Calculated properties

Q: What does r2SCAN with spin–orbit coupling give for holes in β-FeP₄ (remark: The undoped crystal's own electrons and holes change the coefficient by 10 μV/K or more up to 10¹⁸ per cm³ at 900 K, and the second set's often at heavier doping and lower temperature too. Those values hang on the gap, and on giving electrons and holes the same relaxation time. r2SCAN usually makes a gap too narrow)?
A: The highest power factor over relaxation time (300 K) is 15 ×10¹⁰ W/(m K² s), the highest power factor over relaxation time (600 K) is 27 ×10¹⁰ W/(m K² s) and the highest power factor over relaxation time (900 K) is 32 ×10¹⁰ W/(m K² s).

Q: What does r2SCAN with spin–orbit coupling give for holes in rock-salt AgF (space group Fm-3m) (remark: The undoped crystal's own electrons and holes change the coefficient by 10 μV/K or more up to 10²¹ per cm³ at 300 K, up to 10²¹ at 600 K and up to 10²¹ at 900 K, and the second set's often at heavier doping and lower temperature too. Those values hang on the overlap, and on giving electrons and holes the same relaxation time. r2SCAN can close a real gap. HSE06 gives these bands a gap of 1.31 eV)?
A: The highest power factor over relaxation time (300 K) is 77 ×10¹⁰ W/(m K² s), the highest power factor over relaxation time (600 K) is 82 ×10¹⁰ W/(m K² s) and the highest power factor over relaxation time (900 K) is 66 ×10¹⁰ W/(m K² s).